Q: What does DFT (r2SCAN) give for triclinic Sr₂SnWO₆ (No. 2)?
A: The net magnetization is 0.0 Bohr magnetons per atom.

Task: estimate the r²SCAN+rVV10 result for LaMg3InAs4 (R3m).
Answer: net magnetization 0.0 Bohr magnetons per atom

Q: What does r²SCAN+U give for tetragonal Ca₂Cu₃Mn₃Tc₈O₂₄ (No. 115) (remark: the magnetic order is undecided)?
A: The net magnetization is 0.3 Bohr magnetons per atom.

Task: estimate the r²SCAN+rVV10 result for orthorhombic Li₄AsH (No. 36).
Answer: net magnetization 0.0 Bohr magnetons per atom

Task: estimate the DFT (r2SCAN) result for monoclinic Li₂Ti₂VN₅ (No. 15).
Answer: net magnetization 0.0 Bohr magnetons per atom

Q: What does DFT (r2SCAN) give for orthorhombic MgPdCu (No. 40)?
A: The net magnetization is 0.0 Bohr magnetons per atom.

Task: estimate the DFT (r2SCAN) result for monoclinic Cu₂RhTiO₆ (No. 4).
Answer: net magnetization 0.0 Bohr magnetons per atom

Task: estimate the DFT (r2SCAN) result for YGe3N3 (C2).
Answer: net magnetization 0.0 Bohr magnetons per atom

Task: estimate the DFT (r2SCAN) result for antiperovskite Lu₃AlC.
Answer: net magnetization 0.0 Bohr magnetons per atom

Q: What does DFT (r2SCAN) give for monoclinic CoTi₂WN₅ (No. 12)?
A: The net magnetization is 0.0 Bohr magnetons per atom.

Q: What does DFT (r2SCAN) give for triclinic Na₂Be₂Ni₇ScAl₁₂O₃₆ (No. 1) (remark: the magnetic order is undecided)?
A: The net magnetization is 0.0 Bohr magnetons per atom.

Q: What does r²SCAN+rVV10 give for monoclinic Co₃In₃P₄ (No. 6) (remark: the magnetic order is undecided)?
A: The net magnetization is 0.0 Bohr magnetons per atom.